Calculated properties

Q: What does scalar-relativistic PBE0 give for a neutral F atom interacting with a neutral Ge atom in vacuum (lowest state found, E(AB) − E(A) − E(B)) (remark: not checked against measurements)?
A: The interaction energy (0.45 Å apart) is 783.3 eV, the interaction energy (0.5 Å apart) is 572.1 eV, the interaction energy (0.6 Å apart) is 324.6 eV, the interaction energy (0.7 Å apart) is 195.2 eV, the interaction energy (0.8 Å apart) is 117.4 eV and the interaction energy (0.9 Å apart) is 67.09 eV.

Q: What does scalar-relativistic PBE0 give for an isolated pair of neutral Mo and Tc atoms (lowest electronic state found, relative to the separate atoms) (remark: not checked against measurements)?
A: The interaction energy (0.7 Å apart) is 877.0 eV, the interaction energy (0.8 Å apart) is 518.9 eV, the interaction energy (0.9 Å apart) is 302.2 eV, the interaction energy (1 Å apart) is 176.5 eV, the interaction energy (1.1 Å apart) is 103.3 eV and the interaction energy (1.2 Å apart) is 59.80 eV.

Task: estimate the scalar-relativistic PBE0 result for a neutral O atom interacting with a neutral Mn atom in vacuum (lowest state found, E(AB) − E(A) − E(B)) (remark: not checked against measurements).
Answer: interaction energy (0.9 Å apart) 35.38 eV, interaction energy (1 Å apart) 19.65 eV, interaction energy (1.1 Å apart) 10.04 eV, interaction energy (1.2 Å apart) 3.689 eV, interaction energy (1.3 Å apart) -0.391 eV and interaction energy (1.4 Å apart) -2.632 eV

Task: estimate the scalar-relativistic CCSD(T) result for a neutral Ga atom interacting with a neutral Tc atom in vacuum (lowest state found, E(AB) − E(A) − E(B)) (remark: not checked against measurements).
Answer: interaction energy (0.3 Å apart) 8441.1 eV, interaction energy (0.35 Å apart) 5676.6 eV, interaction energy (0.4 Å apart) 3927.3 eV, interaction energy (0.45 Å apart) 2819.5 eV, interaction energy (0.5 Å apart) 2075.3 eV and interaction energy (0.6 Å apart) 1086.9 eV